{"compound": "VMoP2", "space_group": "P-6m2", "method": "DFT (LDA)", "remark": "doubtful: it includes the strain energy of another functional's geometry", "formation energy [eV/atom]": -0.55}